First-principles data

ScCu$_{2}$InO$_{4}$ (P$\bar{3}$m1) was studied in PBEsol (remark: doubtful), where its hole mass (harmonic mean over directions) equals 2.342 m_e.
Na$_{6}$SiS (P$\bar{6}$m2) was studied in PET-OMat-S (machine-learned potential), where its bulk modulus equals 19 GPa.